Computed values

1. RhO(OH) (space group R3m): r2SCAN net moment 0.0 μB per atom
2. PtS2 (space group No. 58): r2SCAN net moment 0.0 μB per atom
3. Na2MgCdP2 (space group Ibam): r²SCAN+rVV10 net moment 0.0 μB per atom
4. BaAuAs (space group P63/mmc): r²SCAN+rVV10 net moment 0.0 μB per atom
5. Au2MgPr (space group No. 194): r2SCAN (remark: 4f moments left out) net moment 0.0 μB per atom
6. Hf3NPd (space group No. 63): r²SCAN+rVV10 net moment 0.0 μB per atom
7. BF4NO2 (space group No. 8): optB86b-vdW net moment 0.0 μB per atom
8. (SCl2)(I2) (space group C2/c): rev-vdW-DF2 net moment 0.0 μB per atom
9. ThCo3Ni2 (space group P6/mmm): r2SCAN net moment 0.0 μB per atom
10. ThNiSi (space group I41md): r²SCAN+rVV10 net moment 0.0 μB per atom
11. Au2Nb (space group No. 191): r2SCAN net moment 0.0 μB per atom
12. HfTa3C4 (space group R-3m): r2SCAN net moment 0.0 μB per atom